First-principles data

PBEsol predicts that VPd6Au2 (C2/m) has a mean density of states in a window of roughly ±0.2 eV centred on EF of 0.989 states/eV per atom, an electron spin polarization in an energy window around EF of 28.85 % and a max. atomic spin moment ms of 0.708 μ_B.